DFT results

| Crystal | Symmetry | Case | Method | Remark | Energy relative to the Pa-3 phase [meV/atom] |
|---|---|---|---|---|---|
| MnTe2 | P63/mmc | - | revPBE | doubtful: it includes the strain energy of another functional's geometry | 0.09 |
| rutile hafnium oxide | - | initial structure: Imma | PW91 | doubtful: it includes the strain energy of another functional's geometry | -119.2 |
| MgF2 | Imma | started as C2/m | r2SCAN | doubtful: it includes the strain energy of another functional's geometry | 104.0 |